Ga4NP2Sb in Pmm2 | PBEsol | mean density of states in a window of roughly ±0.2 eV centred on E_F 0.176 states/eV per atom
FeRuZrSi in No. 216 | HSE06 | calculated band-gap energy 1.66 eV
Sn2RuMgO6 in No. 12 | PBEsol+DMFT | highest long-lived on-site d-electron moment in the paramagnetic (PM) phase 0.604 μB | maximum short-time (τ = 0) d-shell moment 1.364 μB | quasiparticle mass enhancement 1.887
LaTiZnGe2 in I-4m2 | SCAN | total magnetic moment per atom 0.13 μ_B/atom
Mo2N in P63/mmc | optB88-vdW (remark: without LO-TO splitting) | highest optical phonon frequency at Γ 553 cm-1
bcc Li, -2.4% uniaxial strain along [001] | WC | (ρλ)_ab 9.677 10⁻¹⁶ Ω m² | c-axis resistivity–mean free path product 9.649 10⁻¹⁶ Ω m²
NiAs-type TiAs, +1.5% shear strain between [11-20] and [1-100] | HSE06 | mean density of states in a window of roughly ±0.2 eV centred on E_F 0.594 states/eV per atom | mean magnitude of the group velocity on the Fermi surface 3.117 10⁵ m/s
GaFeRhCo in No. 47 | r2SCAN+rVV10 | total magnetic moment per atom 1.23 μ_B/atom
SnRh in No. 194 | PBEsol | mean density of states in a window of roughly ±0.2 eV centred on E_F 0.369 states/eV per atom
Ca4As2ClI in R-3m | r2SCAN+D3(BJ)-ATM | lowest Γ-point phonon frequency excluding acoustic modes (imaginary reported as negative) 46.21 cm-1 | direction-averaged optical dielectric constant 5.471 | orientationally averaged refractive index in the long-wavelength limit 2.339 | birefringence (n_e − n_o) -0.165
TiSe2 in I41/amd | vdW-DF-cx | mean density of states in a window of roughly ±0.2 eV centred on E_F 0.440 states/eV per atom
La4C4SO3 in No. 8 | LDA (remark: doubtful: it includes the strain energy of another functional's geometry) | E_form -1.69 eV atom⁻¹
tetragonal TiPbO3 in No. 99, +2% uniaxial strain along [100] | rev-vdW-DF2 | calculated smallest valence-to-conduction band gap at the same k-point 2.535 eV
Al4GaInN6 in No. 8 | r²SCAN | lowest Γ-point phonon frequency excluding acoustic modes (imaginary reported as negative) 116.2 cm-1 | direction-averaged optical dielectric constant 4.812 | orientationally averaged refractive index in the long-wavelength limit 2.194
NbAlBa2O6 in No. 123 | MACE-MPA-0 (machine-learned potential) (remark: without LO-TO splitting) | highest optical phonon frequency at Γ 631 cm-1
HfRu3N4 in Pm-3m | HSE06 | calculated band-gap energy 0.00 eV